rev-vdW-DF2 run on elementary step cyclo[C(CH3)CH2CH2CH2CH2]* → cyclo[C(CH3)CH2CH2CH2CH]* + H* on the Al/Sc-terminated Al3Sc(111) surface (remark: not checked against measurements) finished: reaction energy (each species adsorbed separately) = -0.12 eV
optB88-vdW//r2SCAN+rVV10 run on W (110), bare, reaction HfCl4 → HfCl3* + Cl* at a full inhibitor layer of tris(dimethylamino)(methyl)silane (bound by SiMe(NMe2)3 → SiC5H15N2* + C2H6N*; 1.3 per nm²), 1.48 nm² of surface per supercell (remark: not checked against measurements; a product has no bond to the surface, and might desorb; other bonds change too; the inhibitors move aside, over an unknown barrier) finished: reaction energy (from the separated reactants to the adsorbed products) = -1.48 eV
r2SCAN+rVV10//rev-vdW-DF2 run on CH3CCH* dissociation to CH3CC* + H* at the (321) surface of molybdenum (remark: not checked against measurements) finished: reaction energy (each species adsorbed separately) = -0.40 eV
ωB97M-V//r2SCAN+rVV10 run on amorphous HfO2 with 6.7 OH/nm², reaction O-H* + HfCl4 → O-HfCl3* + HCl at a full inhibitor layer of trimethoxy(propyl)silane (bound by Si(nPr)(OMe)3 + H* → SiC5H13O2* + CH4O; 2.5 per nm²), 1.19 nm² of surface per supercell (remark: not checked against measurements; one patch of a glass that a learned potential made) finished: reaction energy (from the separated reactants to the separated products) = -0.16 eV
r2SCAN+rVV10//rev-vdW-DF2 run on SiCl3CH2CHCH2* → SiCl2CH2CHCH2* + Cl* on Ni/Si-terminated NiSi(111) (remark: not checked against measurements) finished: reaction energy (each species adsorbed separately) = -1.30 eV
RPBE//r2SCAN+rVV10 run on Ru (0001), bare, reaction C6H15O3Si* + H2 → Si(nPr)(OMe)3 + H* at a full inhibitor layer of trimethoxy(propyl)silane (bound by Si(nPr)(OMe)3 → SiC6H15O3* + ½ H2; 1.9 per nm²), 1.57 nm² of surface per supercell (remark: r2SCAN+rVV10 missed its lab check on layers' densities and losses; the reference surface relaxed to a lower form) finished: reaction energy (from the separated reactants to the adsorbed products) = -0.81 eV, reaction energy (from the separated reactants to the separated products) = -2.16 eV, desorption energy of the gaseous product = -1.35 eV
r2SCAN+rVV10//rev-vdW-DF2 run on CH3CH2C* → CH3CHC* + H* on N/Ti-terminated TiN(100) (remark: not checked against measurements) finished: reaction energy (each species adsorbed separately) = 0.51 eV
rev-vdW-DF2//r2SCAN+rVV10 run on Co (0001), bare, reaction MoO2Cl2 → MoO2Cl* + Cl* at a full inhibitor layer of ethanol (bound by EtOH → C2H5O* + ½ H2; 5.4 per nm²), less one molecule per cell,, 1.47 nm² of surface per supercell (remark: not checked against measurements; the reference layer relaxed to a lower form) finished: reaction energy (from the separated reactants to the adsorbed products) = -1.86 eV
RPBE//r2SCAN+rVV10 run on otherwise clean Ge(001)-2×1 in which the first atom's dimer partner is one Sn atom, reaction Cl* + H* → HCl(g) (recombinative desorption) at neighbouring atoms of two dimers in one row (Ge-Cl and Ge-H), slab model with a 2.56 nm² lateral cell (remark: not checked against measurements) finished: reaction energy (to the separated products) = 1.15 eV, reaction energy (to the adsorbed products, before desorption) = 1.15 eV, desorption energy of the gaseous product = 0.01 eV
r2SCAN+rVV10 run on amorphous Si2N2O with surface coverages of 1.7 nm⁻² for NH2, 3.4 nm⁻² for OH and 3.4 nm⁻² for NH, reaction O-H* + Si3H8 → O-SiH(SiH3)2* + H2, 1.18 nm² of surface per supercell (remark: not checked against measurements; its edge-sharing tetrahedra may be unusually reactive; one patch of a glass that a learned potential made; the slab has a lower form) finished: reaction energy (from the separated reactants to the adsorbed products) = -1.01 eV, reaction energy (from the separated reactants to the separated products) = -1.04 eV
optB88-vdW//rev-vdW-DF2 run on loss of one H atom from adsorbed Si3H8 to the surface, forming SiH3SiHSiH3* and H*, on Si-terminated TaSi2(10-12) (remark: not checked against measurements; an adsorbate has partly split) finished: reaction energy (each species adsorbed separately) = -0.71 eV
ωB97M-V//r2SCAN+rVV10 run on amorphous Si3N4 with 4.3×10¹⁴ cm⁻² NH2 and 4.3×10¹⁴ cm⁻² NH, reaction [C2H3O2]* + Mo(PhEt)2 → [C2H3O2]Mo(PhEt)* + PhEt (Mo(PhEt)2 = bis(ethylbenzene)molybdenum) at a full inhibitor layer of acetic acid (bound by AcOH + NH2* → C2H3O2* + NH3; 4.3 per nm²), less one molecule per cell,, 1.16 nm² of surface per supercell (remark: not checked against measurements; its edge-sharing tetrahedra may be unusually reactive; one patch of a glass that a learned potential made; the slab has a lower form) finished: reaction energy (from the separated reactants to the separated products) = 0.56 eV
HSE06-D3(BJ)//r2SCAN+rVV10 run on amorphous SiO2 with 4.1 OH per nm², reaction O-H* + SiH3(NiPr2) → O-SiH2(NiPr2)* + H2 (SiH3(NiPr2) = (diisopropylamino)silane), 1.45 nm² cell (remark: not checked against measurements; one patch of a glass that a learned potential made; the gaseous product is hardly bound there; the slab has a lower form) finished: reaction energy (from the separated reactants to the adsorbed products) = -1.40 eV
optB88-vdW//rev-vdW-DF2 run on the reaction cyclo[CH2CH2CH2CH2CH2]* → cyclo[CH2CH2CH2CH2CH]* + H* on Co/Si-terminated CoSi(100) (remark: not checked against measurements) finished: reaction energy (each species adsorbed separately) = 0.18 eV
rev-vdW-DF2 run on reaction cyclo[CH2CH2CH2CHCH2CH2CHCH]* → cod* + H* on Si-terminated IrSi(011) (axes b < a < c), cod: 1,5-cyclooctadiene (remark: not checked against measurements) finished: reaction energy (each species adsorbed separately) = 0.40 eV
r2SCAN+rVV10 run on bare Ir(111) facet, reaction Et* + H* → C2H6 (ligand's removal by adsorbed hydrogen; following C2H6 → Et* + H*), slab model with a 1.02 nm² lateral cell (remark: not checked against measurements) finished: reaction energy (to the separated products) = 0.46 eV, reaction energy (to the adsorbed products, before desorption) = 0.12 eV, desorption energy of the gaseous product = 0.35 eV
rev-vdW-DF2 run on the reaction SiCl2SiCl3* → SiCl3* + SiCl2* on Si-terminated ZrSi2(021) (axes c < a < b) (remark: not checked against measurements) finished: reaction energy (each species adsorbed separately) = -0.77 eV
RPBE//rev-vdW-DF2 run on C2H4* dissociation to CH2CH* + H* at the (111) surface of copper (remark: not checked against measurements) finished: reaction energy (each species adsorbed separately) = 0.81 eV
r2SCAN+rVV10//rev-vdW-DF2 run on reaction Ti(CH3)2Cp2* + H* → Ti(CH3)2(Cp)* + CpH* on Al-terminated Al3Ti(110) (remark: this method puts whole depositions too far uphill; may include the slab's own magnetism) finished: reaction energy (each species adsorbed separately) = -0.32 eV
RPBE//r2SCAN+rVV10 run on Si(001)-(2×1), bare except at the reaction site, reaction CH(CH3)2* → H* + C3H6(g) (β-hydride elimination; the group's β H atom goes to a surface Si atom that is two bonds from its site) at the two atoms of one dimer (Si-CH(CH3)2 and Si-H), slab model with a 2.36 nm² lateral cell (remark: not checked against measurements; a state with two lone dangling bonds may have a lower, spin-polarized form) finished: reaction energy (to the separated products) = 1.23 eV, reaction energy (to the adsorbed products, before desorption) = 1.08 eV, desorption energy of the gaseous product = 0.14 eV
optB88-vdW//rev-vdW-DF2 run on cyclo[CH(SiH)CHCHCHCH](ads) → C5H5(ads) + SiH(ads) over Si-terminated Mo3Si (110) (remark: not checked against measurements) finished: reaction energy (each species adsorbed separately) = -0.19 eV
HSE06-D3(BJ)//r2SCAN+rVV10 run on wurtzite CoO(0001) with 5.7 bridging OH per nm² (a model of native cobalt oxide), reaction O-H* + Ru(EtCp)2 → O-Ru(EtCp)* + EtCpH (Ru(EtCp)2 = bis(ethylcyclopentadienyl)ruthenium) at a full inhibitor layer of aniline (bound by aniline + OH* → C6H6N* + H2O; 3.6 per nm²), 1.40 nm² of surface per supercell (remark: not checked against measurements; other bonds change too) finished: reaction energy (from the separated reactants to the adsorbed products) = 1.63 eV, reaction energy (from the separated reactants to the separated products) = 1.77 eV
r2SCAN+rVV10//rev-vdW-DF2 run on the reaction BF3* → BF2* + F* on Rh(211) (remark: not checked against measurements; the slab's lower magnetic state isn't used) finished: reaction energy (each species adsorbed separately) = 0.09 eV
r2SCAN+rVV10 run on porous organosilicate glass (SiCOH) with a CH3:Si ratio of 2:3 (Si27C18O45H54 model), reaction Si-O + HCl → Si-Cl + H-O of one molecule with one Si-O bond, minimum over the sampled bonds of this type (remark: this method missed its lab check on reaction energies; the glass is a bond-switching model) finished: reaction energy (from the free gas and the empty glass, negative if favourable) = -0.22 eV